Calculated properties

1. bare Ru(0001), ordered monolayer of the thiol C6HF5S (R-SH → RS* + ½ H2, R = pentafluorophenyl), 3.17 molecules per nm², 2 per cell: r²SCAN+rVV10 on rev-vdW-DF2 geometries (remark: not checked against measurements; a ring has leant over, and binds through its carbons) reaction energy per molecule relative to the uncoated surface and gas-phase molecules (negative = favorable) -2.92 eV
2. hydroxylated α-Al2O3(0001), with 15.3 bridging OH per nm², C atom (in a molecule with no bond to the surface; bonded to 2 H and 2 C; one of 4 alike) of intact adsorbed HexSH, coverage 0.73 per nm²: HSE06 ΔSCF on r²SCAN+rVV10 geometries (remark: its lab check passed, but had no case like this) C 1s binding energy (referenced to the vacuum level of the adsorbate-free surface, calibrated to one measured line) 289.71 eV
3. amorphous Ga-Zn-O with Ga:Zn = 1:1, Ga atom (with a share of the trapped electrons; neighbours O at 1.89, 1.92 and 1.96 Å; nearest metal Ga at 2.63 Å; 1.49 Å from the defect) at an O vacancy (charge 0; the missing O was bonded to 2 Ga and 1 Zn; nearest metals Ga at 1.5 Å, Ga at 1.6 Å, Zn at 2.3 Å, Zn at 3.3 Å and Ga at 3.6 Å): HSE06 on r²SCAN geometries (remark: such values missed their lab check; a learned potential made the glass) nuclear quadrupole coupling constant C_Q of ⁷¹Ga -21.9 MHz, quadrupole asymmetry parameter η 0.63
4. amorphous indium gallium zinc oxide with an atomic ratio of In:Ga:Zn = 2:1:2, H atom (neighbours Ga at 1.55 Å (which has 3 O), Ga at 1.92 Å (4 O); nearest O at 2.23 and 2.52 Å) at interstitial H (charge -1; as H on metal; nearest metals Ga at 1.6 Å, Ga at 1.9 Å, Zn at 3.1 Å, In at 3.1 Å and Ga at 3.4 Å): HSE06 on r²SCAN geometries (remark: such values missed their lab check, which had only other elements; a learned potential made the glass; usually not the lowest form at this charge; includes a lasting rearrangement of the glass) ²H quadrupole coupling constant C_Q 0.084 MHz, quadrupole asymmetry parameter η 0.26
5. aqueous equilibrium [As(C2H4NO2)(OH)5]⁻ ⇌ [AsO3(C2H4NO2)]²⁻ + 2 H2O + H⁺, ligand, in any protonation state: glycinate: ωB97M-V/SMD//B3LYP-D4 with 12 explicit outer waters plus a DLPNO-CCSD(T) correction found without them (remark: the same calculation in ωB97M-V/SMD missed its lab check; the method's mean absolute error on like measurements is 1.9 log units) pK_a at 25 °C 2.7
6. A-lanthanum sesquioxide, nearest-neighbor N_O–Al_La pair, charge +2, spin 1/2, on the O site with 4 La at a mean 2.39 Å, about C1 symmetry, nucleus: Al with 3 O at 1.78 Å and 1 N at 1.94 Å, part of the defect, 1.94 Å from the atom with the most spin: r²SCAN on HSE06 geometries e²qQ/h of ²⁷Al -8.82 MHz, Voronoi spin population of the atom 0.003 electrons
7. loss of one H atom from adsorbed CH3CH(CH3)OH to the Ir(111) surface, leaving CH3CH(CH2)OH* and H*, at a CH2CHCH2 precoverage of 2.9 per nm², cell cross-section 1.03 nm^2: rev-vdW-DF2 (remark: this method missed its lab check on clean surfaces' barriers; the layer rearranges into a higher form than its reference, and a lower one may exist) E_TS − E_IS, with the adsorbed reactant as initial state 0.86 eV, ΔE_TS relative to the clean surface (gas-phase reference for both) 0.47 eV
8. pristine Al(111), ordered monolayer of the phosphonic acid C10H6F17O3P (R-PO(OH)2 → RPO3H* + ½ H2, R = 1H,1H,2H,2H-perfluorodecyl), packing density 3.63 molecules/nm², 1 per supercell: optB88-vdW on rev-vdW-DF2 geometries (remark: this kind of calculation missed its lab check; such changes were mostly too negative; noisy by about 0.05 eV; a thicker slab binds a little more weakly) work function change upon coating 0.54 eV
9. uncharged 180° domain wall in an NbOI2-type monolayer of NbOFCl (F above, Cl below), started within a pair of chains, two walls per 4 cells: GGA-PBEsol (remark: not checked against measurements; the wall may be at a saddle, and functionals differ widely) σ_DW (negative if stripe domains are more stable) -0.66 meV/Å, DW thickness via the steepest gradient between neighboring rows 2.7 Å, max. polar off-centering between DWs divided by the monodomain value 1.03
10. t-phase ZrO2 (P42/nmc) with 6.25% Ag (cation-site basis) and 4.69% compensating O vacancies (O-site basis), no applied stress, one SQS realization with cell contents Zr30Ag2O61: DFT-LDA (remark: the same calculation in r2SCAN+rVV10 missed its lab check) energy relative to the m-phase -5.7 meV per formula unit
11. the reaction SiHCl3* → SiCl3* + H* on Si-terminated NbSi2(10-12) precovered with 9.1 Cl per nm², 1.53 nm² cell: rev-vdW-DF2 (remark: this method missed its lab check on clean surfaces' barriers; the surface itself rearranges; the layer rearranges into a lower form than its reference; an adsorbed state may be short-lived; the layer has a lower arrangement that the search missed; counts from the reactant's rearranged layer; the top may be too high, as its layer is in a higher form than the reactant's; the search may have missed a lower arrangement of the layer; may include a further rebuilding of the surface) E_TS − E_IS, with the adsorbed reactant as initial state 1.75 eV
12. gaseous Se(SH)2, name: bis(sulfanyl)selenium: binary-encounter-Bethe (BEB) theory on G0W0 levels//ωB97X-D3(BJ) (remark: not checked against measurements) electron-impact ionisation rate coefficient for Maxwellian electrons at kT = 2 eV 6e-16 m³/s, electron-impact ionisation rate coefficient for Maxwellian electrons at kT = 3 eV 4.3e-15 m³/s, electron-impact ionisation rate coefficient for Maxwellian electrons at kT = 5 eV 2.5e-14 m³/s, electron-impact ionisation rate coefficient for Maxwellian electrons at kT = 10 eV 1.1e-13 m³/s
13. SiH3N(CH3)2 adsorbed on Co/Si-terminated CoSi(100) precovered with 1.9 (EtCp) per nm², 1.56 nm² cell: RPBE//rev-vdW-DF2 (remark: the same calculation in rev-vdW-DF2 missed its lab check on clean surfaces; an adsorbed state may be short-lived; it may split as it lands) adsorbate binding energy (negative = attractive) -0.04 eV
14. two-layer stack of CdI2-type ZnCl2 atop PtS2 in antiparallel AbC BaC order, stacking listed bottom to top, anions in uppercase, layers strained to a common in-plane lattice constant: r²SCAN+rVV10 (remark: not checked against measurements) energy measured from that of the AbC AcB stacking sequence -0.85 meV per unit cell, distance from the top atomic plane of the lower layer to the bottom atomic plane of the upper layer 3.115 Å, potential step (top vacuum minus bottom vacuum) 122.2 mV, interlayer breathing mode of rigid layers 32.5 cm-1, net electron gain of the top layer from the bottom layer -3.15 ×10¹² cm⁻²
15. gas-phase dissociation CoCp(C2Me2)⁺ → CoCp⁺ + MeC≡CMe, C2Me2: 2-butyne: ωB97M-V//ωB97X-D3(BJ) (remark: not checked against measurements) energy of dissociation at 0 K 2.12 eV
16. pristine (110) surface of rutile SnO2, ordered monolayer of the thiol C6H6S (R-SH → RS* + H*, R = phenyl, H* on a surface anion), packing density 3.11 molecules/nm², 2 per supercell: rev-vdW-DF2 (remark: not checked against measurements; sensitive to the slab's thickness) reaction energy per molecule relative to the uncoated surface and gas-phase molecules (negative = favorable) -2.02 eV, SAM formation energy per area vs the unfunctionalized surface and gas-phase precursor (favorable when negative) -6.3 eV/nm²
17. MFM capacitor at V = 0 (film: Pca21 ZrO2 (001), both electrodes: W (110)), 8 cation planes thick, bcc W strained to fit the film, abrupt single-domain model, polarization counted from cubic fluorite, with 1/2 O removed and 1/2 F added for each outermost cation at its top interface, at the bottom electrode: PBEsol on r²SCAN+rVV10 geometries (remark: the same calculation in r2SCAN+rVV10 missed its lab check; includes any change in the interface's bonding) electron barrier with polarization pointing away from the electrode minus that with it pointing toward the electrode -0.32 eV
18. luzonite-type Ga0.75Al0.25As, point defect Rh_Al, chemically ordered alloy: r²SCAN with HSE06 band edges (remark: a charge may not be stable) most positive stable charge 2 e, lowest stable charge state -2 e
19. bare AlN(10-10), Cl atom (bonded to Ta) of intact adsorbed TaCl5, coverage 1.08 per nm²: r²SCAN on r²SCAN+rVV10 geometries (remark: partly dissociated, with a bond stretched by over 18%; at best metastable, as a reacted form is lower) Bader effective charge of chlorine in the ground state -0.53 e, Bader charge of Cl with the core hole (hole charge included) 0.10 e, Bader electron gain ΔN of the adsorbate in response to core ionization (overestimates the transferred charge) 0.37
20. amorphous In-Zn-O with In:Zn = 1:5, metal with a share of the trapped electrons at an O vacancy holding one H (charge -1; with two electrons trapped on metals): LAK ΔSCF on r²SCAN geometries (remark: not checked against measurements; a learned potential made the glass; without the cell's charged background, about 0.2 eV higher per unit of positive charge; most sites may ionize in a larger cell; some sites include a lasting rearrangement of the glass; most sites are probably less stable than at charge +1) mean Zn 2p core-level binding-energy shift over the 4 sites bonded to 2 O (relative to the Zn mean in the defect-free film) 0.31 eV, chemical shift of the Zn 2p binding energy with respect to its average in the defect-free film, averaged over the 4 Zn atoms bound to 2 O and 1 H 0.50 eV, mean Zn 2p core-level binding-energy shift over the 13 sites bonded to 3 O (relative to the Zn mean in the defect-free film) -0.06 eV
21. t-phase Hf0.25Zr0.75O2 (space group P42/nmc) with 3.12 cation% Ti, no applied stress, one SQS realization with cell contents Zr24Hf7TiO64: DFT-LDA (remark: the same calculation in r2SCAN+rVV10 missed its lab check) mean strain-clamped static permittivity, electronic plus ionic 42.6, lowest principal clamped static permittivity ε^S 20.5, second-largest principal static permittivity at constant strain 53.5, largest eigenvalue of the static dielectric tensor at fixed strain 53.8
22. layered hexagonal (held flat) ZnO with Cd on 8.33% of the cation sites, clamped to the wurtzite phase's (0001) plane at +1% biaxial strain, one quasi-random Zn44Cd4O48 cell: r²SCAN+rVV10 effective CN of Zn 3.3, average bond length l_av of Zn 1.900 Å, effective CN of Cd 4.1, average bond length l_av of Cd 2.138 Å, effective CN of O 3.2, average bond length l_av of O 1.910 Å
23. amorphous indium gallium zinc oxide with an atomic ratio of In:Ga:Zn = 3:2:1, O atom (neighbours Zn at 1.92 Å (which has 5 O), In at 2.14 Å (5 O), In at 2.28 Å (6 O), In at 2.44 Å (5 O)), melt-quench model no. 4, without defects, 1 eV smearing, energy calibration from the experimental ZnO peak position: r²SCAN with half a core hole (remark: such values missed their lab check; a learned potential made the glass) O K-edge absorption onset at a cross section of 0.25 Mb 531.50 eV, E_centroid (O K-edge XAS, 528–548 eV) 538.40 eV, O K-edge XANES peak energy (peak 1 of 4) 534.2 eV, O K-edge NEXAFS peak energy (2nd peak out of 4) 536.5 eV, energy of the 3rd of 4 peaks in the O K-edge XAS spectrum 540.4 eV, O K-edge NEXAFS peak position (4th of 4) 544.3 eV
24. cubic wolfram (W) [Im-3m, cubic], random substitution of tungsten by vanadium, c = 25.0/100 per lattice site: r²SCAN on PBEsol geometries density of states at the Fermi level 0.37 states/(eV atom)